formula, functional, remark, log10 of the ratio of reaction rate to collision rate at 100 °C in the high-pressure limit, log10 of the ratio of reaction rate to collision rate at 200 °C in the high-pressure limit, log10 of the ratio of reaction rate to collision rate at 300 °C in the high-pressure limit, log10 of the ratio of reaction rate to collision rate at 400 °C in the high-pressure limit
the gas-phase protolysis MoF6 + HN(CH3)2 → Mo(N(CH3)2)F5 + HF, transition-state theory with Eckart tunneling on ωB97M-V//ωB97X-D3(BJ), this method missed its lab check on rates, -12.5, -10.9, -9.9, -9.2
the gas-phase abstraction SiCl(CH3)3 + H → SiCl(CH2)(CH3)2 + H2, transition-state theory with Eckart tunneling on ωB97M-V//ωB97X-D3(BJ), -, -7.0, -6.1, -5.4, -4.8